substitutional N on one Se site with an adjacent Se vacancy on the opposite side of free-standing monolayer 2H-MoSe₂ by HSE06 (remark: not checked against measurements) => formation energy when neutral (from N2 gas and solid Se) 3.55 eV
F on S's site in free-standing monolayer 2H-MoS2 by r2SCAN+rVV10 (remark: a lower bound, as the guest's own compounds aren't counted; not checked against measurements) => formation energy when neutral (Mo-rich, with F from F2 gas) -2.04 eV, formation energy when neutral (S-rich, with F from F2 gas) -0.65 eV